Calculated properties

## wurtzite gallium mononitride, pair made of an iron substitutional on gallium and a fluorine substitutional on nitrogen (Fe_Ga–F_N), charge +2, spin 5/2, about Cs symmetry, nucleus: Ga with 4 N at 1.93 to 1.96 Å, 3.2 Å from the atom with the most spin, mean of 2 alike, the higher in isotropic coupling's size of 2 such
DD-PBE0 on HSE06 geometries results
remark: the isotropic part lacks core polarization
⁶⁹Ga isotropic hyperfine coupling: 7.87 MHz
⁶⁹Ga anisotropic hyperfine parameter b (A∥ = a + 2b): 1.41 MHz